## monoclinic Mg$_{3}$HgCd$_{2}$Sb$_{12}$(100) slab in #5
r2SCAN+rVV10 results
γ$_{surf}$: 0.53 J/m^2

## orthorhombic K$_{2}$AgVSe$_{4}$ in #70
HSE06 results
calculated band-gap energy: 1.45 eV

## orthorhombic SrNb$_{2}$Se$_{4}$ in #57, temperature: 300
r²SCAN results
c-axis lattice thermal conductivity at 300 K from the Boltzmann transport equation with r2SCAN: 5.76 W m-1 K-1

## monoclinic BaSnIr$_{2}$O$_{6}$ in #12
HSE06 results
calculated minimum direct band gap: 3.13 eV
volumetric mass density: 7.83 g/cc
energy above the convex hull of competing phases: 32 meV atom⁻¹